Q: What does PET-OMat-S (machine-learned potential) give for CaLaAgTe3 (P2_1/m, No. 11)?
A: The bulk modulus K is 36 GPa.